Computed values

[r2SCAN] GaAlNP [P3m1], P_i× center, 32-atom simulation cell, +0.8% equibiaxial strain parallel to (0001): total spin moment m_s of the cell = 1 μB, maximum spin magnetic moment on a single atom = 0.102 μB
[PBE] LaYTa2O8 [P2], Y_Ta× center (site 1 of 2), supercell of 24 atoms: total spin moment m_s of the cell = 1.954 μB, maximum spin magnetic moment on a single atom = 0.346 μB
[PBEsol] HfZrO4 [P21/m], neutral Hf vacancy, 24-atom cell: total spin moment m_s of the cell = 2 μB
[PBEsol] AlBN2 [P-4m2], C_N center, 1 out of 16: total spin moment m_s of the cell = 1 μB, maximum spin magnetic moment on a single atom = 0.294 μB
[MS2] GaAl2N3 [P-3m1], Al_N× center (next to 6 Al), supercell of 24 atoms (remark: doubtful: the moment doesn't fit the electron count, so bands are partly filled on this k-mesh): total spin moment m_s of the cell = 0.625 μB, maximum spin magnetic moment on a single atom = 0.125 μB
[BLYP] MnSe [C2/m], I_Se center, doped at 1 in 18, biaxially strained by +2% in the (11-20) plane (remark: doubtful): total spin moment m_s of the cell = 0.000 μB, maximum spin magnetic moment on a single atom = 4.272 μB
[PBE] InBF4 [Pnma], V_F× center (site 1 of 3), supercell of 24 atoms: total spin moment m_s of the cell = 1 μB, maximum spin magnetic moment on a single atom = 0.099 μB
[PBEsol] YLuF6 [P2/m], Zr_Y center, 1 out of 4: total spin moment m_s of the cell = 0.997 μB, maximum spin magnetic moment on a single atom = 0.735 μB
[SCAN] cristobalite-type BPO4 [I-4], Sn_P center, 1 out of 5: total spin moment m_s of the cell = 1 μB, maximum spin magnetic moment on a single atom = 0.150 μB
[PBEsol] In2CS [P3m1], Ti substituting for In (3-fold site), under +1% of biaxial strain in the (0001) plane (on the ordered crystal's own axes), 12.5% Ti (remark: doubtful): total spin moment m_s of the cell = 0.486 μB, maximum spin magnetic moment on a single atom = 0.266 μB
[PBEsol] MgZn3S3Se [R3m], Cu_Zn center (next to 4 S), 1 out of 12 (remark: doubtful: the moment doesn't fit the electron count, so bands are partly filled on this k-mesh): total spin moment m_s of the cell = 0.556 μB, maximum spin magnetic moment on a single atom = 0.190 μB
[PBE] GaAlAsSb [P3m1], O_As center (next to 4 Al), dopant: O, 12.5% (remark: doubtful): total spin moment m_s of the cell = 0.335 μB, maximum spin magnetic moment on a single atom = 0.017 μB
[MS2] GaAl4P2Sb3 [Cm], Te_P center (site 1 of 2), 1 out of 6 (remark: doubtful): total spin moment m_s of the cell = 0.111 μB, maximum spin magnetic moment on a single atom = 0.005 μB
[r2SCAN] Al5PSbAs3 [P1], V_As× center (site 1 of 3), supercell of 30 atoms (remark: doubtful: the moment doesn't fit the electron count, so bands are partly filled on this k-mesh): total spin moment m_s of the cell = 0.833 μB, maximum spin magnetic moment on a single atom = 0.042 μB
[r2SCAN+D3(BJ)] WMoS2Se2 [P-6m2], V_Mo× center, supercell of 24 atoms (remark: doubtful: the moment doesn't fit the electron count, so bands are partly filled on this k-mesh): total spin moment m_s of the cell = 2.708 μB, maximum spin magnetic moment on a single atom = 0.224 μB
[PBEsol] rutile-type ZrO2, F_O center, 25% F doping, +1% biaxial strain in the (001) plane: total spin moment m_s of the cell = 0.950 μB, maximum spin magnetic moment on a single atom = 0.460 μB
[PBE+D3(BJ)] CdSn2O3 [C2/m], N substituting for O (next to 1 Cd and 3 Sn), 1 in 18: total spin moment m_s of the cell = 1 μB, maximum spin magnetic moment on a single atom = 0.115 μB
[PBEsol] In5Al2N7 [C2], V_Al× center, supercell of 28 atoms: total spin moment m_s of the cell = 3.001 μB, maximum spin magnetic moment on a single atom = 0.462 μB
[r2SCAN] Mg3CdZn2O6 [P3m1], Fe_Zn center (site 2 of 2), 1 out of 6 (remark: doubtful: the moment doesn't fit the electron count, so bands are partly filled on this k-mesh): total spin moment m_s of the cell = 4.125 μB, maximum spin magnetic moment on a single atom = 3.733 μB
[PBEsol] Al3BiAsSb [P3m1], Pb substituting for Al (next to 1 As and 3 Sb), 1 in 12 (remark: doubtful: the moment doesn't fit the electron count, so bands are partly filled on this k-mesh): total spin moment m_s of the cell = 0.554 μB, maximum spin magnetic moment on a single atom = 0.060 μB
[revPBE] Al4P3As [Amm2], neutral As vacancy, under -1% of biaxial strain in the (001) plane, 32-atom cell: total spin moment m_s of the cell = 1 μB, maximum spin magnetic moment on a single atom = 0.070 μB
[PBE] Ga2AlP3 [P3m1], V_P× center (site 4 of 6), supercell of 36 atoms (remark: doubtful): total spin moment m_s of the cell = 0.249 μB, maximum spin magnetic moment on a single atom = 0.030 μB
[PBE+D3(BJ)] WMo3S5Se3 [Pm], Fe_Mo center (next to 5 S and 1 Se), 1 out of 6: total spin moment m_s of the cell = 2 μB, maximum spin magnetic moment on a single atom = 1.751 μB
[vdW-DF] CaLa2SnO6 [R-3], Sb_Sn center, 1 out of 4: total spin moment m_s of the cell = 0.915 μB, maximum spin magnetic moment on a single atom = 0.231 μB
[PBEsol] stannite Cu2ZnSnSe4, I_Se center, 1 out of 20 (remark: doubtful): total spin moment m_s of the cell = 0.110 μB, maximum spin magnetic moment on a single atom = 0.016 μB
[r2SCAN] SnPbTe2 [P4/nmm], Pb_Te× center (next to 5 Pb and 1 Sn), supercell of 32 atoms (remark: doubtful: the moment doesn't fit the electron count, so bands are partly filled on this k-mesh): total spin moment m_s of the cell = 0.815 μB, maximum spin magnetic moment on a single atom = 0.199 μB
[PBE] LiSrTiH6 [F-43m], V_Sr× center, supercell of 36 atoms: total spin moment m_s of the cell = 1.999 μB, maximum spin magnetic moment on a single atom = 0.440 μB
[AM05] Sr6GaN5 [P63/mcm], C substituting for N (3-fold site), 1 in 10: total spin moment m_s of the cell = 1 μB, maximum spin magnetic moment on a single atom = 0.521 μB
[r2SCAN] zinc-blende AlAs [F-43m], neutral As vacancy, 32-atom cell: total spin moment m_s of the cell = 1 μB, maximum spin magnetic moment on a single atom = 0.050 μB
[PBE] Sn2S3Se [P1], Nb substituting for Sn (site 3 of 4), 1 in 8 (remark: doubtful: the moment doesn't fit the electron count, so bands are partly filled on this k-mesh): total spin moment m_s of the cell = 0.556 μB, maximum spin magnetic moment on a single atom = 0.251 μB
[PBE] ordered Ge0.5Si2.5N4 [Pm], O_N center (site 1 of 8), 1 out of 16: total spin moment m_s of the cell = 0.999 μB, maximum spin magnetic moment on a single atom = 0.328 μB
[r2SCAN] ilmenite-type LiNbO3 [R-3], V_Nb× center, supercell of 40 atoms: total spin moment m_s of the cell = 5 μB, maximum spin magnetic moment on a single atom = 0.874 μB